* monoclinic Cs<sub>3</sub>RbAu<sub>2</sub>As<sub>2</sub> (space group Pm): PBEsol electron effective mass 0.38 m_e
* tetragonal Ba<sub>2</sub>SrWO<sub>6</sub> (space group I4/m): r2SCAN electron effective mass 0.84 m_e